We ran transition-state theory on rev-vdW-DF2//r²SCAN+rVV10 on (cyclopentadienyl)trimethoxohafnium adsorbed on a full inhibitor layer of acetic acid (bound by AcOH → C2H3O2* + ½ H2; 7.4 per nm²), less one molecule per cell, on bare W(110) (1.48 nm² cell, gas at 10 Pa) (remark: not checked against measurements; with estimated vibrations) and found that its log10 of the equilibrium fractional coverage by the intact molecule, ignoring reactions (250 °C) is -13.4. We ran transition-state theory on rev-vdW-DF2//r²SCAN+rVV10 on (1,3-cyclohexadiene)(p-cymene)ruthenium adsorbed on amorphous SiO2 with 4.1 OH/nm² (1.45 nm² slab cell, gas phase at 10 Pa) (remark: not checked against measurements; one patch of a glass that a learned potential made; the slab has a lower form) and found that its log10 of the equilibrium fractional coverage by the intact molecule, ignoring reactions (250 °C) is -5.4. When bis(cyclopentadienyl)ruthenium adsorbed on β-Si3N4(0001) surface terminated with 6.0 OH nm⁻² and 6.0 NH nm⁻² (1.50 nm² slab cell, gas phase at 10 Pa) is calculated with transition-state theory on r²SCAN+rVV10 (remark: not checked against measurements; the slab has a lower form), the log10 of the equilibrium fractional coverage by the intact molecule, ignoring reactions (250 °C) is -7.2.